Computed values

Crystal  Symmetry  System  Theory  Result
Zr3S2Te2Se2  P1  P1 order with 67% unlike pairs  r2SCAN+D3(BJ)  lattice parameter a 6.599 Å; unit-cell edge length b 6.605 Å; c lattice constant 7.342 Å; volumetric mass density 5.128 g/cc; nearest-neighbor distance averaged over all atoms 2.660 Å
UPtSn  P-62m, No. 189  +1% uniaxial deformation along [1-100]  DFT (PBEsol)  magnetic moment per atom 0.9 Bohr magnetons per atom